crystal  case  functional  remark  (+3/+2) charge transition level above the VBM of Al0.25Ga0.75N [eV]
an N vacancy with added H near the interface of Si3N4 on the polar faces of Al0.25Ga0.75N  1.2 Å into the amorphous Si3N4 from interface 1, the metal face, (0001), of Al0.25Ga0.75N against Si3N4  HISS  one site in one model; a metastable level in HSE06; the glass itself may hold the carrier; the passivant doesn't stay bonded at the defect; its depth differs with its charge; the same calculation in HSE06 missed its lab check  0.83